gaseous Cu(NEtMe) | ωB97M-V//PBE0-D3(BJ) | spin multiplicity of the ground state 1
gaseous Ta(O)H2⁺, cation of: dihydridooxotantalum | ωB97M-V//ωB97X-D3(BJ) | ground-state multiplicity 1
gaseous WSCl⁺, cation of: chlorosulfidotungsten | ωB97M-V//ωB97X-D3(BJ) | ground-state multiplicity 3
gaseous Mo(N(SiH3)2)Cl4 | ωB97M-V//ωB97X-D3(BJ) | ground-state multiplicity 2
gaseous TiF | ωB97M-V//PBE0-D3(BJ) | spin multiplicity of the ground state 4
gaseous Ru(OH)2F4 | ωB97M-V//ωB97X-D3(BJ) (remark: spin-contaminated) | ground-state multiplicity 3
gaseous HfCp2Br⁺, cation of: bromobis(cyclopentadienyl)hafnium | ωB97M-V//ωB97X-D3(BJ) | ground-state multiplicity 1
gaseous Cr(CO)2, name: dicarbonylchromium | ωB97M-V//ωB97X-D3(BJ) (remark: spin-contaminated) | ground-state multiplicity 5
gaseous NbFCl, name: chlorofluoroniobium | ωB97M-V//ωB97X-D3(BJ) | ground-state multiplicity 4
gaseous W(CO)4(PH3)⁻, anion of: tetracarbonyl(phosphine)tungsten | ωB97M-V//ωB97X-D3(BJ) | ground-state multiplicity 2
gaseous Mo(NMe2)⁻, anion of: (dimethylamido)molybdenum | ωB97M-V//ωB97X-D3(BJ) | ground-state multiplicity 5
gaseous SnH2F⁻, anion of: fluorodihydridotin | ωB97M-V//ωB97X-D3(BJ) | ground-state multiplicity 1
gaseous IrCp(CO)(PF3) | ωB97M-V//PBE0-D3(BJ) | spin multiplicity of the ground state 1
gaseous PdH(acac)⁺, rearranged, cation of: (acetylacetonato)hydridopalladium | ωB97M-V//ωB97X-D3(BJ) | ground-state multiplicity 2
gaseous AlCl2 | ωB97M-V//PBE0-D3(BJ) | spin multiplicity of the ground state 2
gaseous ReCp(CO)3 | ωB97M-V//PBE0-D3(BJ) | spin multiplicity of the ground state 1
gaseous LaBr⁻, anion of: lanthanum monobromide | ωB97M-V//ωB97X-D3(BJ) | ground-state multiplicity 2
gaseous PbF3 | ωB97M-V//PBE0-D3(BJ) | spin multiplicity of the ground state 2
gaseous NbOCl⁺, cation of: chlorooxoniobium | ωB97M-V//ωB97X-D3(BJ) | ground-state multiplicity 2
gaseous HfF⁺, cation of: hafnium monofluoride | ωB97M-V//ωB97X-D3(BJ) (remark: spin-contaminated) | ground-state multiplicity 1
gaseous OsO2F2⁻, anion of: difluorodioxoosmium | ωB97M-V//ωB97X-D3(BJ) | ground-state multiplicity 2
gaseous W(OSiH2OSiH2OSiH2Cl)Cl4 | ωB97M-V//ωB97X-D3(BJ) | ground-state multiplicity 2
gaseous VCl3(NCO)⁺, cation of: trichloro(isocyanato)vanadium | ωB97M-V//ωB97X-D3(BJ) | ground-state multiplicity 1
gaseous NiO(OH), name: hydroxooxonickel | ωB97M-V//ωB97X-D3(BJ) | ground-state multiplicity 4